Simulation summary

Q: What does DFT-PBEsol give for V_Fe^{0} in Pd6FeY [#123] (32-atom supercell)?
A: The density of states within about 0.4 eV of the Fermi level is 0.824 states/eV per atom, the spin polarisation near the Fermi level is -10.14 %, the net spin moment of the cell is 12.34 μB and the largest spin moment on one atom is 3.380 μB.

Task: estimate the HISS result for Ag substituting for Au in Mg2YAu2 [I4/mmm] (1 in 10).
Answer: density of states within about 0.4 eV of the Fermi level 0.436 states/eV per atom